Calculated properties

| crystal | theory | remark | result |
|---|---|---|---|
| amorphous 90HfO<sub>2</sub>-10BaO (mol%) | r2SCAN+rVV10 | a learned potential made the glass | mean Born charge (Ba) 2.86 e; mean Born charge (Hf) 4.88 e; mean Born charge (O) -2.46 e |
| amorphous Ge89Ti11 oxide | r2SCAN+rVV10 | a learned potential made the glass | harmonic heat capacity (500 K) 0.628 J/(g K); harmonic heat capacity (600 K) 0.656 J/(g K) |
| amorphous Si17Se83 | r2SCAN+rVV10 | a learned potential made the glass; its conductivities tend to be high | Cahill-Pohl minimum thermal conductivity at 300 K 0.24 W/(m K); Cahill-Pohl minimum thermal conductivity at high temperature 0.24 W/(m K); longitudinal speed of sound 2.03 km/s; transverse speed of sound 1.10 km/s |
| a-Ge<sub>15</sub>P<sub>10</sub>Se<sub>40</sub>Te<sub>35</sub> | r2SCAN+rVV10 | a learned potential made the glass | harmonic heat capacity (500 K) 0.271 J/(g K); harmonic heat capacity (600 K) 0.272 J/(g K) |
| amorphous 96.9SiO<sub>2</sub>-3.1La<sub>2</sub>O<sub>3</sub> (mol%) | r2SCAN+rVV10 | a learned potential made the glass; the cells have voids; this method failed its lab check; its conductivities tend to be low | Allen-Feldman thermal conductivity (600 K) 1.03 W/(m K) |
| a-HfO<sub>0.8</sub>N<sub>0.8</sub> | r2SCAN+rVV10 | a learned potential made the glass; this method failed its lab check; its conductivities tend to be low | Allen-Feldman thermal conductivity (100 K) 0.419 W/(m K); Allen-Feldman thermal conductivity (150 K) 0.564 W/(m K); Allen-Feldman thermal conductivity (200 K) 0.678 W/(m K); Allen-Feldman thermal conductivity (250 K) 0.764 W/(m K); Allen-Feldman thermal conductivity (400 K) 0.905 W/(m K); Allen-Feldman thermal conductivity (500 K) 0.950 W/(m K) |
| amorphous 71ZrO<sub>2</sub>-29Al<sub>2</sub>O<sub>3</sub> (mol%) | r2SCAN | a learned potential made the glass | static dielectric constant 16.428 |
| a-Ge<sub>39</sub>Si<sub>24</sub>Te<sub>37</sub> | r2SCAN with HSE06's shift | a learned potential made the glass; this method failed a lab check: Tauc gap, between like materials | calculated Tauc gap 0.643 eV |